Simulation summary

r2SCAN+SOC predicts that Ca2Rh2Hg [Immm] has a density of electronic states g(E) within roughly 0.2 eV on either side of the Fermi level of 0.586 states/eV per atom. rev-vdW-DF2 gives LaNiGe₃ [I4mm] a density of electronic states g(E) within roughly 0.2 eV on either side of the Fermi level of 0.252 states/eV per atom. HSE06 predicts that Ca2Co3Zn [R-3m] has a density of electronic states g(E) within roughly 0.2 eV on either side of the Fermi level of 0.296 states/eV per atom, a spin polarisation near the Fermi level of 58.99 % and a maximum local spin moment of 1.958 μ_B. r²SCAN gives AgIr₇ [P4/mmm] (-1.5% biaxial strain in the (110) plane, other dimensions held) a density of electronic states g(E) within roughly 0.2 eV on either side of the Fermi level of 0.809 states/eV per atom, a strain-induced change in total energy of 14.65 meV atom⁻¹ and a mean in-plane stress σ∥ (positive = tensile) of -11.30 GPa. OFR2 gives Pt₃Pd₅ [R3̄m] a density of electronic states g(E) within roughly 0.2 eV on either side of the Fermi level of 1.995 states/eV per atom. r2SCAN+D3(BJ)-ATM predicts that Ta₅ZrC₃ [P3m1] has a density of electronic states g(E) within roughly 0.2 eV on either side of the Fermi level of 0.390 states/eV per atom. HSE06 gives Hf2Ge [I4/mcm] (+4.5% shear strain between [001] and [110]) a density of electronic states g(E) within roughly 0.2 eV on either side of the Fermi level of 0.315 states/eV per atom, a strain-induced change in total energy of 13.15 meV atom⁻¹ and a τ_shear of 5.008 GPa. optB88-vdW predicts that LaCd₅ [P6/mmm] has a density of electronic states g(E) within roughly 0.2 eV on either side of the Fermi level of 0.466 states/eV per atom. r²SCAN predicts that BaLa2Pt [R3m] has a density of electronic states g(E) within roughly 0.2 eV on either side of the Fermi level of 1.301 states/eV per atom and an avg. Fermi velocity vF of 1.736 10⁵ m/s. optB88-vdW gives ordered Hf₀.₅Zr₀.₅B [P4/mmm] a density of electronic states g(E) within roughly 0.2 eV on either side of the Fermi level of 0.573 states/eV per atom and an avg. Fermi velocity vF of 6.429 10⁵ m/s. LDA gives MgTiZn [P4/nmm] (on the lattice of MgHfZn) a density of electronic states g(E) within roughly 0.2 eV on either side of the Fermi level of 0.787 states/eV per atom. WC gives ZrTiNb₂Si₂ [P4mm] a density of electronic states g(E) within roughly 0.2 eV on either side of the Fermi level of 0.501 states/eV per atom. HSE06 gives LaCu₂Al₃ [P6/mmm] a density of electronic states g(E) within roughly 0.2 eV on either side of the Fermi level of 0.258 states/eV per atom, a G_Hill of 60.73 GPa, a Hill-averaged Young's modulus of 149.2 GPa, an elastic constant C11 of 157.2 GPa, an elastic constant C12 of 54.45 GPa and an elastic constant C13 of 57.43 GPa. LDA predicts that Nb2Hf2GeSi [P4mm] has a density of electronic states g(E) within roughly 0.2 eV on either side of the Fermi level of 0.646 states/eV per atom. r²SCAN gives ordered W₀.₂₅Mo₀.₇₅N [Pmm2] a density of electronic states g(E) within roughly 0.2 eV on either side of the Fermi level of 0.531 states/eV per atom. HSE06 gives La₅Si [Cmmm] a density of electronic states g(E) within roughly 0.2 eV on either side of the Fermi level of 0.986 states/eV per atom.